First-principles data

BaSe₂Mo₂O₁₁ [Cmc2₁] (under biaxial strain of +0.75% in the (010) plane) was studied in optB88-vdW (remark: doubtful), where its hole effective mass (harmonic mean over directions) equals 4.905 m_0.